Calculated properties

Q: What does GGA-PBEsol give for Co at the Σ27 (115)[1-10] symmetric tilt grain boundary in fcc Cu (substituting for Cu, 3.01 solute atoms per nm²) (remark: may depend on the cell's size; the solute's site lies off the boundary plane)?
A: The Co solute magnetic moment is 1.53 μ_B.

Task: estimate the DFT-LDA result for Co substituting for Al at the Σ3 (111)[1-10] symmetric tilt grain boundary in CsCl-type NiAl (3.52 solute atoms per nm²).
Answer: Co solute magnetic moment 1.16 μ_B